Simulation summary

Task: estimate the r²SCAN result for Ga2Al2PAs3 (Fmm2) (+0.75% biaxial strain in the (001) plane) (remark: without LO-TO splitting).
Answer: highest optical phonon frequency at Γ 412 cm-1